## Si4C in C2, Bi substituting for Si (site 4 of 5), 1 in 32
DFT-PBEsol results
calculated maximum bandgap in the neighbourhood of the Fermi energy: 0.309 eV
calculated gap between the highest occupied and lowest unoccupied levels: 0.000 eV
expt.: Si0.8C0.2 (alloy, amorphous): band gap 2.0 eV (film, plasma-deposited from SiH4 and C2H4)

## orthorhombic La₃Fe₂Cu₂Si₄ in Immm, neutral antisite Cu on the La sublattice (15-fold site), 33-atom cell, from the pure elements
DFT-r2SCAN results
E_form: 3.82 eV

## trigonal HfWSi₂C₄ in P3m1, N replacing C (next to 4 Si), 1 in 16
r²SCAN+D3(BJ)-ATM results
density of electronic states g(E) within roughly 0.4 eV on either side of the Fermi level: 0.346 states/eV per atom

## cubic ScTaFe₄ in F4̄3m, neutral Sc monovacancy, 24-atom cell
PBEsol+DMFT results
largest persistent d-electron local moment in the paramagnet: 1.171 Bohr magnetons
highest instantaneous on-site magnetic moment of the d electrons: 2.114 Bohr magnetons

## tetragonal PrRu₂P₂ (100) in I4/mmm, 8.1 Å film
PET-OMat-S (machine-learned potential) results
γ_surf: 1.50 J/m2

## CdAs2 in I4122, Re substituting for Cd, 1 in 8
DFT-PBEsol results
remark: doubtful: the moment doesn't fit the electron count, so bands are partly filled on this k-mesh
calculated gap between the highest occupied and lowest unoccupied levels: 0.000 eV

## LaHS2 in P21/m
optB88-vdW results
ΔEf: -1.62 eV/atom

## TaMn4Al3 in P4/mmm
DFT-PBEsol results
speed of sound (shear waves, polycrystal): 3.255 km s⁻¹
Debye characteristic temperature from elastic data: 462.4 K